Calculated properties

| Formula | Case | Method | Remark | Ejection angle from the surface normal as the HfO2 clears the surface [deg] | Surface-parallel component of the HfO2 translational energy at escape [eV] | Internal kinetic energy of HfO2 at the moment of escape [eV] | Kinetic energy of the substrate when the HfO2 group clears the surface [eV] | Maximum substrate atom displacement at the moment of HfO2 escape [Å] |
|---|---|---|---|---|---|---|---|---|
| initially bare monoclinic HfO2(-111), then modified (O replaced by 2 Cl: 3.1 per nm²) | recoil ejection of Hf from the surface, kick along the outward normal to the Hf atom, which has 5 Hf-O and 1 Hf-Cl bonds to the surface and lies 2.63 Å below the highest atom, 1.31 nm² cell at 0 K, one trajectory after a recoil of 22.56 eV | r2SCAN molecular dynamics | may be off, as the trajectory didn't conserve energy well | 62 | 1.52 | 0.64 | 4.66 | 3.53 |